First-principles data

| formula | symmetry | case | functional | remark | result |
|---|---|---|---|---|---|
| NiPtGe4 | P2/m | 1 + 1 superlattice | r2SCAN | - | average distance between Pt and its 6 nearest neighbours 2.545 Å; average distance between Ni and its 6 nearest neighbours 2.392 Å |
| UCo2Pt2Sn | Imm2 | 1 + 1 superlattice | PBEsol | doubtful | average distance between Pt and its 6 nearest neighbours 2.571 Å |